AuNa<sub>2</sub> [Pnma] by r2SCAN, for the best-conducting or the mean polarisation => lowest plasmon energy ħω_p (highest-conductivity or averaged polarization) 7.41 eV
Al<sub>5</sub>Ga<sub>2</sub>Mg<sub>2</sub>Sc [Cmmm] by r2SCAN, for the best-conducting or the mean polarisation (remark: above a zero of ε1 at 1.78 eV that is too damped to count) => lowest plasmon energy ħω_p (highest-conductivity or averaged polarization) 14.68 eV
CaB2C6 [P6/mmm] by r2SCAN, for the best-conducting or the mean polarisation => lowest plasmon energy ħω_p (highest-conductivity or averaged polarization) 3.45 eV
PtBeSi [Pnma] by r2SCAN, for the best-conducting or the mean polarisation (remark: above a zero of ε1 at 1.76 eV that is too damped to count) => lowest plasmon energy ħω_p (highest-conductivity or averaged polarization) 20.87 eV
Nb2In7C [R-3m], wavelength: 1240, thickness: 10 by r2SCAN, for the best-conducting or the mean polarisation => lowest plasmon energy ħω_p (highest-conductivity or averaged polarization) 13.15 eV
Be<sub>4</sub>Cu<sub>3</sub>Ni [Im-3m] by r2SCAN, for the best-conducting or the mean polarisation => lowest plasmon energy ħω_p (highest-conductivity or averaged polarization) 17.43 eV
LiSn2 [I41/amd] by r2SCAN, for the best-conducting or the mean polarisation => lowest plasmon energy ħω_p (highest-conductivity or averaged polarization) 13.34 eV
Os<sub>2</sub>Si<sub>2</sub>Y [I4/mmm] by r2SCAN+rVV10, for the best-conducting or the mean polarisation (remark: above a zero of ε1 at 2.36 eV that is too damped to count) => lowest plasmon energy ħω_p (highest-conductivity or averaged polarization) 20.81 eV
I<sub>2</sub>SeY<sub>2</sub> [P-3m1] by r2SCAN+rVV10, for the best-conducting or the mean polarisation => lowest plasmon energy ħω_p (highest-conductivity or averaged polarization) 16.40 eV
C<sub>2</sub>CrSc [P6<sub>3</sub>/mmc], wavelength: 633, thickness: 10 by PBE, for the best-conducting or the mean polarisation => lowest plasmon energy ħω_p (highest-conductivity or averaged polarization) 11.02 eV
S<sub>2</sub>SeTh<sub>2</sub> [C2/m] by r2SCAN, for the best-conducting or the mean polarisation (remark: above a zero of ε1 at 0.64 eV that is too damped to count) => lowest plasmon energy ħω_p (highest-conductivity or averaged polarization) 13.12 eV
MgNiAs [Pnma] by r2SCAN, for the best-conducting or the mean polarisation => lowest plasmon energy ħω_p (highest-conductivity or averaged polarization) 17.60 eV
CHf<sub>2</sub>Sn MAX phase, wavelength: 800, thickness: 10 by PBEsol, for the best-conducting or the mean polarisation (remark: above a zero of ε1 at 1.56 eV that is too damped to count) => lowest plasmon energy ħω_p (highest-conductivity or averaged polarization) 18.32 eV
TiTa4C5 [I4/m] by r2SCAN, for the best-conducting or the mean polarisation (remark: above a zero of ε1 at 2.33 eV that is too damped to count) => lowest plasmon energy ħω_p (highest-conductivity or averaged polarization) 23.51 eV
CaPdSb [Pnma] by r2SCAN, for the best-conducting or the mean polarisation => lowest plasmon energy ħω_p (highest-conductivity or averaged polarization) 13.01 eV
GeLiMgPd [F-43m] by r2SCAN, for the best-conducting or the mean polarisation => lowest plasmon energy ħω_p (highest-conductivity or averaged polarization) 2.05 eV
Au<sub>2</sub>LuY [Fm-3m], wavelength: 633, thickness: 10 by PBEsol, for the best-conducting or the mean polarisation (remark: above a zero of ε1 at 2.37 eV that is too damped to count) => lowest plasmon energy ħω_p (highest-conductivity or averaged polarization) 11.04 eV
PtScSi [Pnma] by r2SCAN, for the best-conducting or the mean polarisation => lowest plasmon energy ħω_p (highest-conductivity or averaged polarization) 17.83 eV
CGeNb<sub>3</sub> [Cmcm], wavelength: 633, thickness: 10 by PBEsol, for the best-conducting or the mean polarisation => lowest plasmon energy ħω_p (highest-conductivity or averaged polarization) 20.05 eV
F<sub>2</sub>I<sub>4</sub>Ir [I4/mmm] by r2SCAN, for the best-conducting or the mean polarisation => lowest plasmon energy ħω_p (highest-conductivity or averaged polarization) 4.41 eV
Ba<sub>2</sub>Sr<sub>3</sub>Zn<sub>7</sub> [P-62m] by r2SCAN, for the best-conducting or the mean polarisation => lowest plasmon energy ħω_p (highest-conductivity or averaged polarization) 9.40 eV
NaLi2Cu2S3 [P-3m1] by r2SCAN, for the best-conducting or the mean polarisation => lowest plasmon energy ħω_p (highest-conductivity or averaged polarization) 1.93 eV
NaWO3 [Pm-3m] by r2SCAN, for the best-conducting or the mean polarisation => lowest plasmon energy ħω_p (highest-conductivity or averaged polarization) 2.58 eV
BiCaI [P4/nmm] by r2SCAN+rVV10, for the best-conducting or the mean polarisation => lowest plasmon energy ħω_p (highest-conductivity or averaged polarization) 2.46 eV
Ba<sub>3</sub>CaPt [R3m] by r2SCAN, for the best-conducting or the mean polarisation (remark: above a zero of ε1 at 0.23 eV that is too damped to count) => lowest plasmon energy ħω_p (highest-conductivity or averaged polarization) 6.62 eV
Ba2RhO4 [I4/mmm] by r2SCAN, for the best-conducting or the mean polarisation => lowest plasmon energy ħω_p (highest-conductivity or averaged polarization) 1.15 eV
CaGePt [Pnma] by r2SCAN, for the best-conducting or the mean polarisation => lowest plasmon energy ħω_p (highest-conductivity or averaged polarization) 13.74 eV
GeLuPd [P-62m] by r2SCAN, for the best-conducting or the mean polarisation => lowest plasmon energy ħω_p (highest-conductivity or averaged polarization) 15.91 eV
Al<sub>4</sub>Ru<sub>2</sub>Th<sub>3</sub> [P-6] by r2SCAN, for the best-conducting or the mean polarisation => lowest plasmon energy ħω_p (highest-conductivity or averaged polarization) 14.61 eV
BaAu2Ga2 [I4/mmm] by r2SCAN, for the best-conducting or the mean polarisation (remark: above a zero of ε1 at 4.70 eV that is too damped to count) => lowest plasmon energy ħω_p (highest-conductivity or averaged polarization) 11.29 eV
Ni<sub>2</sub>P [Fm-3m], wavelength: 633, thickness: 10 by PBEsol, for the best-conducting or the mean polarisation (remark: above a zero of ε1 at 2.09 eV that is too damped to count) => lowest plasmon energy ħω_p (highest-conductivity or averaged polarization) 22.15 eV
Ge<sub>3</sub>Li<sub>7</sub>Zn<sub>5</sub> [P-43m] by r2SCAN, for the best-conducting or the mean polarisation => lowest plasmon energy ħω_p (highest-conductivity or averaged polarization) 2.11 eV